Calculated properties

According to r²SCAN+rVV10, Bi3InTe4 [I4/mmm] has a width of the hyperbolic region of 0.00 eV and an average interband ε₂ between 800 and 2500 nm of 47.
At the r²SCAN+rVV10 level, ZnCd$_{2}$MgTe$_{4}$ [I$\bar{4}$, tetragonal] shows an average Bader charge of Mg of 1.60 e, an average Bader charge of Cd of 0.61 e, an average Bader charge of Zn of 0.62 e and an average Bader charge of Te of -0.86 e.
At the r²SCAN+rVV10 shifted to the HSE06 gap level, Y2OI3 [C2/m] shows a calculated energy difference ΔE (absorption onset minus band gap) of 0.50 eV, a direct optical absorption onset E$_{onset}$ at 10 μm⁻¹ of 1.58 eV, a direct absorption coefficient at 589 nm of 1.0 per μm and a limiting efficiency of a 0.5-micrometre-thick solar cell based on the direct absorption spectrum of 15.3 %.
According to r2SCAN, Gd3Pt5 [P-62m] has an average QTAIM atomic volume of Gd of 16.0 Å³ and an average QTAIM atomic volume of Pt of 23.4 Å³.
According to r²SCAN+rVV10, AgKRb$_{2}$O [P4/mmm, tetragonal] has an energy spacing of the two uppermost valence bands of 0.00 eV.
At the r²SCAN+rVV10 level, AgK$_{2}$CsCl$_{4}$ [Cmcm, orthorhombic] shows an EFG tensor eigenvalue V$_{zz}$ for Cs of -0.74 ×10²¹ V/m², an asymmetry parameter η of the Cs EFG tensor of 0.00, a magnitude of C$_{Q}$(Cs) of 0.061 MHz, a highest ν$_{NQR}$(Cs) of 0.013 MHz, an EFG tensor eigenvalue V$_{zz}$ for K of 0.68 ×10²¹ V/m² and an asymmetry parameter η of the K EFG tensor of 0.29.
According to r²SCAN+rVV10, Zn2(O2)F4 [C2/m] has a G of 15.6 GPa, a Young's modulus of 40.5 GPa, a Poisson ratio of 0.30, a density of 3.94 g cm⁻³, an inverse volume compressibility of 24.6 GPa and a universal elastic anisotropy index of 4.5.
At the r2SCAN level, TaB [Cmcm] shows an ε$_{2}$^inter(0.5 eV) of 30, an ε$_{2}$^inter(0.75 eV) of 35, an ε$_{2}$^inter(1 eV) of 34, an ε$_{2}$^inter(1.25 eV) of 31, an ε$_{2}$^inter(1.5 eV) of 29 and an ε$_{2}$^inter(2 eV) of 21.
According to r²SCAN+SOC, C$_{14}$H$_{12}$O$_{5}$ [P$\bar{1}$, triclinic] has a hole-band spin splitting of 0.00 meV, a linear-in-k valence-band spin-splitting parameter of 0.00 eV Å, a conduction-electron spin splitting of 0.00 meV and a SOC-induced spin-splitting parameter α (conduction band) of 0.00 eV Å.
At the r2SCAN level, Ga$_{2}$PtNi$_{3}$Y$_{2}$ [P3m1, trigonal] shows a CIELAB lightness L* of 77, a colour parameter a* of 6, a CIELAB b* of 2 and a CIE 1976 a,b chroma of 6.
At the r²SCAN+rVV10 level, CdSrRb$_{2}$I$_{6}$ [R$\bar{3}$, rhombohedral] shows a volume of 43.9 A^3/atom.
According to r2SCAN, Fe$_{7}$Cr [Fm$\bar{3}$m, cubic] has a per-atom electron population of the occupied Cr(3d) states of 5.0, a centre of gravity of the occupied Cr 3d states with respect to the Fermi energy of -2.89 eV, a per-atom electron population of the occupied Fe(3d) states of 6.7 and a centre of gravity of the occupied Fe 3d states with respect to the Fermi energy of -2.76 eV.
At the r2SCAN level, SrCa2 [P-3m1] shows a visible light transmittance of a 10 nm film of 64 %, a width of the hyperbolic region of 0.00 eV and an average interband ε₂ between 800 and 2500 nm of 25.
According to r2SCAN, TaNi12Ga3 [P4/mmm] has a 5d-projected local density of states at the Fermi level per eV per tantalum atom of 0.17, a 3d-projected local density of states at the Fermi level per eV per nickel atom of 0.58, a 4s-projected local density of states at the Fermi level per eV per gallium atom of 0.059 and a 4p-projected local density of states at the Fermi level per eV per gallium atom of 0.10.
According to r2SCAN, Ni$_{2}$Co [Pm, monoclinic] has a 3d-projected local density of states at the Fermi level per eV per cobalt atom of 1.05 and a 3d-projected local density of states at the Fermi level per eV per nickel atom of 1.04.
At the HSE06 level, Ag3PdBr2Cl6 [C2/m] shows a highest Br on-site moment magnitude within atom-centered spheres of 0.17 μB and a highest Ag on-site moment magnitude within atom-centered spheres of 0.13 μB.
According to r2SCAN, Rh$_{2}$Fe [Cmmm, orthorhombic] has a minimum Fe–Rh interatomic distance of 2.62 Å and a d$_{NN}$(Rh–Rh) of 2.64 Å.
According to r²SCAN+rVV10, PuAgRbBr$_{6}$ [P$\bar{3}$1c, trigonal] has a calculated energy band gap of 0.41 eV.
According to r2SCAN, Sn$_{3}$PtY [Cmmm, orthorhombic] has a minimum Pt–Sn interatomic distance of 2.54 Å and a minimum Y–Pt interatomic distance of 3.42 Å.
According to r²SCAN+rVV10, UHCl$_{2}$ [P6$_{3}$/mmc, hexagonal] has a density-of-states mass of conduction electrons of 2.6 mₑ, an effective density of states at the conduction band edge at 300 K of 1.1e+20 per cm³, an energy of the next same-spin conduction band above the lowest conduction band of 0.00 eV, a m$_{h}$ of 26 mₑ, a valence band DOS mass of 19 mₑ and an effective DOS N$_{v}$ (T = 300 K) of 2.1e+21 per cm³.
According to r²SCAN shifted to the HSE06 gap+SOC, PbCa$_{2}$Br$_{6}$ [C2/m, monoclinic] has a direct optical absorption onset E$_{onset}$ at 1 μm⁻¹ of 3.70 eV, a calculated energy difference ΔE (absorption onset minus band gap) of 0.05 eV, a direct optical absorption onset E$_{onset}$ at 10 μm⁻¹ of 3.94 eV, a direct absorption coefficient at 589 nm of 0.00 per μm and a limiting efficiency of a 0.5-micrometre-thick solar cell based on the direct absorption spectrum of 0.5 %.
At the r2SCAN level, ZnPtLaCa [Amm2, orthorhombic] shows a density of states at the Fermi energy of 0.55 per eV per atom.
According to r2SCAN, RbBa2OsO6 [P21/c] has a density of states at the Fermi energy including spin-orbit interaction of 0.22 per eV per atom.
At the r2SCAN level, scandium tellurite [P2$_{1}$/c, monoclinic] shows an energy spacing of the two uppermost valence bands of 0.00 eV.
According to r2SCAN, CrCo4Ga3 [P4/mmm] has a per-atom electron population of the occupied Ga(4p) states of 2.4 and a centre of gravity of the occupied Ga 4p states with respect to the Fermi energy of -4.49 eV.
According to r2SCAN, CsO8S2Tl [P-3] has an electron effective mass m* of 1.90 mₑ.
According to r2SCAN, Ru$_{3}$Sr$_{2}$O$_{10}$ [P$\bar{1}$, triclinic] has an EFG tensor eigenvalue V$_{zz}$ for Sr of -7.84 ×10²¹ V/m², an asymmetry parameter η of the Sr EFG tensor of 0.86, a magnitude of C$_{Q}$(Sr) of 57.8 MHz and a highest ν$_{NQR}$(Sr) of 9.04 MHz.
According to r2SCAN, Pt$_{7}$Rh$_{4}$Mo [P$\bar{1}$, triclinic] has a density of states at the Fermi energy including spin-orbit interaction of 1.26 per eV per atom.
According to r2SCAN, UNpGa [P-1] has an EFG tensor eigenvalue V$_{zz}$ for Ga of 2.39 ×10²¹ V/m², an asymmetry parameter η of the Ga EFG tensor of 0.23, a magnitude of C$_{Q}$(Ga) of 9.87 MHz and a highest ν$_{NQR}$(Ga) of 4.98 MHz.
At the r2SCAN level, IrCoFeNb [Pmmm, orthorhombic] shows an optical reflectivity R at 450 nm of 65 %, an optical reflectivity R at 550 nm of 65 %, an optical reflectivity R at 633 nm of 64 % and an optical reflectivity R at 650 nm of 63 %.
According to r²SCAN+SOC, PbAlO(BO3) [Pnma] has a hole-band spin splitting of 0.00 meV, a linear-in-k valence-band spin-splitting parameter of 0.00 eV Å, a conduction-electron spin splitting of 0.00 meV and a SOC-induced spin-splitting parameter α (conduction band) of 0.00 eV Å.
At the HSE06 level, TiSbS$_{3}$ [Pnma, orthorhombic] shows a highest Ti on-site moment magnitude within atom-centered spheres of 0.74 μB.